First-principles data

PNO (space group Cc, #9), ε$_{biax}$ = +2% in the (001) plane; HSE06; calculated bandgap 6.64 eV
Ga4AlAs3Sb2 (space group R3m); r2SCAN+SOC; calculated bandgap 0.00 eV